r2SCAN+D3(BJ) run on Hg2STe in R3m, (11-20) facet, 8.8 Å film finished: electron affinity = 4.40 eV
MACE-MPA-0 (machine-learned potential) run on CdHgZnTe3 in Cm finished: volume = 34.4 Å³/atom
DFT (PBE) run on WMoGe2Si2 in Amm2, (010) facet, 7.0 Å film finished: work function = 4.32 eV
LDA+SOC run on rock salt LaP (remark: doubtful) finished: density of states within about 0.2 eV of the Fermi level = 0.115 states/eV per atom
DFT (PBE) run on NiAs-type AuSn (remark: doubtful) finished: density of states within about 0.4 eV of the Fermi level = 0.326 states/eV per atom
WC run on Ti3Co3Si2Ge in P-6 finished: net magnetic moment = 0.02 μB/atom
DFT-LDA run on Ni3Sn2Bi2 in C2/m, (110) facet, 11.6 Å film (remark: doubtful: it includes the strain energy of another functional's geometry) finished: surface energy = 1.16 J/m2
PBE+D3(BJ) run on SnPtS4 in P2/m finished: mean electron effective mass = 0.48 m_e
DFT (PBE) run on BaCa2PbO in P4/mmm finished: formation energy = -1.40 eV/atom
DFT-LDA run on Au in Im-3m, (111) facet, 8.6 Å film (remark: doubtful: it includes the strain energy of another functional's geometry) finished: surface energy = 1.85 J/m2; vs observed: Au (fcc, Fm-3m): mean surface energy = 1.4 J/m² (solid surface tension)
DFT (PBEsol) run on ZrSiC2 in P63mc, Sc_Zr, under +1% of biaxial strain in the (0001) plane (on the ordered crystal's own axes), 25% Sc finished: net spin moment of the cell = 0.971 μB, largest spin moment on one atom = 0.306 μB
DFT (r2SCAN) run on ZrTi3O8 in Cmmm, (010) facet, 9.8 Å film finished: surface energy = 0.98 J/m2
PBE+rVV10L run on NbWS4 in P-6m2, vanadium replacing Nb, 1 in 4 finished: density of states within about 0.4 eV of the Fermi level = 0.345 states/eV per atom, spin polarisation near the Fermi level = -8.42 %, largest spin moment on one atom = 0.694 μB
PET-OMat-S (machine-learned potential) run on LiSrN in P42/mmc, neutral Sr_i, 24-atom cell, from the pure elements finished: formation energy = 2.90 eV
DFT (PBE) run on In2GaAl5N8 in P3m1, neutral V_Al (site 4 of 5), 48-atom cell finished: mean outward shift of the defect site's first shell of neighbours = 0.351 Å, largest shift of a host atom = 0.386 Å
hybrid DFT (HSE06) run on Al2CS in R3m, (11-20) facet, 6.9 Å film finished: electron affinity = 3.41 eV